Computed values

When ordered MgZrGa0.5Al0.5 [#187] is calculated with r2SCAN meta-GGA, the imaginary part of the dielectric constant due to interband transitions at 3 eV is 15 and the imaginary part of the dielectric constant due to interband transitions at 5 eV is 12. We ran r2SCAN meta-GGA on NiPt [#47] and found that its resistivity–mean free path product along the worst axis is 8.74 ×10⁻¹⁶ Ω m² and its degree of spin polarization of the current is 29 %. We ran r2SCAN meta-GGA on ordered YCu2Ga0.5Al1.5 [#115] and found that its bulk modulus B is 101 GPa. We ran r2SCAN+rVV10 on Ba2CrS4 [#62] and found that its effective electron mass in the b direction is 0.97 m_0, its effective electron mass in the a direction is 1.2 m_0 and its electron effective mass along c is 1.9 m_0. We ran r2SCAN meta-GGA on ScZr2Rh [#99] and found that its scandium 3d occupation number per atom is 1.7, its normalized first moment of the occupied Sc 3d projected density of states about E_F is -1.89 eV, its zirconium 4d occupation number per atom is 3.1, its normalized first moment of the occupied Zr 4d projected density of states about E_F is -1.59 eV, its rhodium 4d occupation number per atom is 8.4 and its normalized first moment of the occupied Rh 4d projected density of states about E_F is -3.02 eV. When NdMoBO6 [#14] is calculated with r2SCAN meta-GGA, the bulk-to-shear modulus ratio is 2.14, the speed of longitudinal sound waves is 5.18 km/s, the v_t is 2.78 km/s, the average elastic wave velocity v_m is 3.10 km/s, the Θ_D is 398 K and the minimal lattice thermal conductivity (k_min) is 1.1 W/mK. When Sr2CrSnO6 [#12] is calculated with r2SCAN+U, the paramagnetic Curie–Weiss temperature is 5.2 K. When CuZrS3 [P21/m] is calculated with r2SCAN meta-GGA, the average QTAIM atomic volume of Cu is 11.7 Å3, the average QTAIM atomic volume of Zr is 12.3 Å3 and the average QTAIM atomic volume of S is 21.3 Å3.